Simulation summary

Calculations on BeTlCl3 [C2/m] with DFT-HSE06 yield a formation energy per atom of -1.40 eV atom⁻¹.
Calculations on Fe<sub>4</sub>CoNiSn<sub>6</sub> [Immm, no. 71] with BLYP (remark: doubtful: it includes the strain energy of another functional's geometry) yield a formation energy per atom of 0.18 eV atom⁻¹.
With rVV10, we obtain for a two-dimensional structure of ruthenium monosulfide [P4/nmm, no. 129] (1 layer) a formation energy per atom of -0.27 eV atom⁻¹.
Calculations on Sc<sub>2</sub>SbTe [P4/mmm, no. 123] with DFT (LDA) (remark: doubtful: it includes the strain energy of another functional's geometry) yield a formation energy per atom of -1.17 eV atom⁻¹.
Calculations on Sr<sub>2</sub>RuH<sub>6</sub> [Fm-3m, no. 225] with DFT (LDA) yield a formation energy per atom of -0.85 eV atom⁻¹.
Calculations on Pd3Sb2 [Ibam] with r²SCAN+rVV10 yield a formation energy per atom of -0.44 eV atom⁻¹.
Calculations on La<sub>2</sub>Pt<sub>4</sub>Al<sub>3</sub>Sn [P-4m2, no. 115] with DFT-r2SCAN yield a formation energy per atom of -1.15 eV atom⁻¹.
With DFT-PBEsol, we obtain for MgCdHg8S8Se2 [C2] a formation energy per atom of -0.34 eV atom⁻¹.
With DFT-PBEsol, we obtain for Ni7PtCu [Fmm2] a formation energy per atom of 0.00 eV atom⁻¹.
Calculations on YZrCu<sub>2</sub>Ga<sub>2</sub> [P-6m2, no. 187] with DFT-PBEsol yield a formation energy per atom of -0.52 eV atom⁻¹.
With DFT-r2SCAN, we obtain for SnGe<sub>3</sub>CSi<sub>7</sub> [Cm, no. 8] (remark: doubtful: it includes the strain energy of another functional's geometry) a formation energy per atom of 0.23 eV atom⁻¹.
With DFT-HSE06, we obtain for Ca<sub>3</sub>Nb<sub>3</sub>Ir<sub>6</sub>Al<sub>2</sub>Zn [F222, no. 22] (remark: doubtful: it includes the strain energy of another functional's geometry) a formation energy per atom of -0.63 eV atom⁻¹.
With DFT-r2SCAN, we obtain for Co<sub>8</sub>BC<sub>3</sub> [C2/m, no. 12] a formation energy per atom of 0.17 eV atom⁻¹.
With DFT-r2SCAN, we obtain for CaTiSb<sub>2</sub> [R3m, no. 160] a formation energy per atom of -0.76 eV atom⁻¹.
With r²SCAN+D3(BJ), we obtain for Lu<sub>4</sub>Sc<sub>2</sub>IrO<sub>12</sub> [P1, no. 1] a formation energy per atom of -3.26 eV atom⁻¹.
With r²SCAN+D3(BJ)-ATM+SOC, we obtain for Ta<sub>2</sub>NbAsP<sub>2</sub> [Amm2, no. 38] (remark: doubtful: it includes the strain energy of another functional's geometry) a formation energy per atom of -0.95 eV atom⁻¹.